Simulation summary

* NbSi3C4 (P3m1): DFT (LDA) near-Fermi-level density of states (DOS, window half-width ≈ 0.2 eV) 0.321 states/eV per atom
* WTaS2Se2 (P3m1): vdW-DF2 (remark: doubtful: it includes the strain energy of another functional's geometry) heat of formation -0.69 eV atom⁻¹